DFT results

a-InGaZnO (In:Ga:Zn = 3:2:1), Ga atom (bonded to 4 O; to 5 O without the defect; 2.28 Å from the defect) at an O vacancy (charge +2; the missing O was bonded to 1 In, 1 Ga and 2 Zn; nearest metals Ga at 2.3 Å, Zn at 2.3 Å, Zn at 2.5 Å, In at 2.6 Å and Zn at 3.1 Å) by r²SCAN (remark: not checked against measurements; a learned potential made the glass; without the cell's charged background, about 0.2 eV higher per unit of positive charge; with the core hole its sign may differ) → initial-state Ga 1s core-level binding energy shift relative to the Ga average in the defect-free film 0.34 eV, initial-state gallium 1s core-electron binding energy minus that of the same atom without the defect 0.33 eV
α-In$_{2}$Se$_{3}$-type Ga$_{2}$SSe$_{2}$ QL, atomic order Se-Ga-S-Ga-Se (bottom first), optimized from a polar initial structure, lower metal tetrahedrally and upper metal octahedrally coordinated by r2SCAN+rVV10 → lattice parameter a 3.731 Å
the aqueous oxidation of the Si-As bond of SiF3-AsH2 (a cluster model of arsenic-doped silicon) by peracetic acid, 3 further explicit waters, etchant at 1 mol/L, an alternative to the lowest path found, multistep oxidation by ωB97M-V/C-PCM//B3LYP-D4 (remark: this method missed its lab check; rough, as a constrained structure stands in for a saddle) → Δ‡G at 25 °C (greatest increase from the reactants or any preceding local minimum) 78.3 kJ/mol
a-InGaZnO (In:Ga:Zn = 1:3:2), Ga atom (bonded to 4 O; 3.12 Å from the defect) at interstitial H (charge -1; as a hydroxyl; nearest metals Zn at 2.6 Å, Zn at 2.7 Å, Ga at 2.7 Å, In at 2.8 Å and Ga at 2.9 Å) by LAK on r2SCAN geometries (remark: such values missed their lab check; a learned potential made the glass; metals trap two of the electrons, and in HSE06 such forms are almost never as stable as charge +1) → nuclear quadrupole coupling constant C_Q of ⁷¹Ga -17.8 MHz
first transition state in the aqueous cleavage of the Si-N bond of SiF2-NH in the ring SiF2NH(SiH2NH) (a cluster model of silicon nitride) by HF, 3 further explicit waters, etchant at 1 mol/L, associative path; at this point: Si-F forms and H transfer by ωB97M-V/SMD//B3LYP-D4 → bond order (Wiberg) of the Si–N linkage to the departing fragment 0.77, IAO charge on the central Si atom 1.92 e, partial charge on the leaving nitrogen from intrinsic atomic orbital analysis -1.19 e, forming-bond Si–F Wiberg index 0.16
reaction of BBr(OH)$_{2}$ with H$_{2}$O to form B(OH)$_{3}$ and HBr in the gas phase by transition-state theory with Eckart tunneling on ωB97M-V//ωB97X-D3(BJ) (remark: this method missed its lab check on rates) → log₁₀ reaction probability per collision (100 °C, high-pressure limit) -8.7, log₁₀ reaction probability per collision (200 °C, high-pressure limit) -7.7, log₁₀ reaction probability per collision (300 °C, high-pressure limit) -7.0, log₁₀ reaction probability per collision (400 °C, high-pressure limit) -6.6
cubic BeSe (space group F-43m), (111)[11-2] shear loading, all other σ$_{ij}$ = 0 by r²SCAN → strain perpendicular to the slip plane at a shear strain of 1.4% 0.0 %, strain perpendicular to the slip plane at a shear strain of 3.5% 0.0 %, strain perpendicular to the slip plane at a shear strain of 7% 0.1 %, strain perpendicular to the slip plane at a shear strain of 10.5% 0.2 %, strain perpendicular to the slip plane at a shear strain of 14% 0.3 %, strain perpendicular to the slip plane at a shear strain of 17.5% 0.4 %
luzonite AlGa$_{3}$As$_{4}$, C interstitial (C$_{\mathrm{i}}$), alloy with an ordered atomic arrangement by DD-RSH-CAM (remark: a lower state may be missing; a charge may not be stable; this method missed its lab check) → (-/2-) defect level above the top of the valence band 1.64 eV, (-/2-) defect level below the bottom of the conduction band 0.25 eV
Ir(CH2CHCH) adsorbed on Si-terminated IrSi(011) (axes b < a < c) precovered with 15.3 Si per nm², 1.57 nm² cell by rev-vdW-DF2 (remark: this method missed its lab check on clean surfaces; the surface itself rearranges; the layer is metastable; it binds differently on the clean surface) → change in E$_{ads}$ with respect to the pristine surface (positive = less strongly bound) -1.75 eV
cubic AlRh (space group Pm-3m), Al-site Mn (Mn$_{\mathrm{Al}}$) by r²SCAN (remark: not checked against measurements) → solution energy of Mn relative to bulk Mn and bulk Al 0.92 eV
baddeleyite-type HfO$_{2}$, F–Sc defect pair (F$_{\mathrm{O}}$–Sc$_{\mathrm{Hf}}$), charge +1, spin 1/2, on the O site with 3 Hf at a mean 2.08 Å, about C1 symmetry, nucleus: O with 3 Hf at 2.04 to 2.19 Å, 2.69 Å from the atom with the most spin by HSE → N$_{p}$↑ − N$_{p}$↓ in the atom's PAW sphere 0.058 electrons
transition state of the gas-phase ligand exchange Ir(Me-amd)(CO)2 + SiH3N(CH3)2 → Ir(N(CH3)2)(CO)2 + SiH3N(C(CH3)(NCH3))(CH3), singlet path, step 2 of 2; Me-amd: N,N'-dimethylacetamidinate by ωB97X-D3(BJ) → Si-N internuclear distance for the bond formed in going from reactants to products 1.82 Å, bond order (Mayer) of the Si–N bond formed on going from reactants to products 0.94